Calculated properties

trigonal CaPtNpO6 (P-31c, trigonal) was studied in r2SCAN, where its O quadrupolar coupling constant C_Q (absolute value) equals 6.75 MHz and its maximum oxygen nuclear quadrupole resonance (NQR) frequency equals 1.95 MHz. trigonal ordered Sr0.5Ca0.5SO4 (P-3m1, trigonal) was studied in r2SCAN shifted to the HSE06 gap, where its n(0) equals 1.56, its optical dielectric constant equals 2.45, its n at 589 nm equals 1.57, its static electronic birefringence equals 0.020, its birefringence Δn at 589 nm equals 0.020 and its V-number equals 80.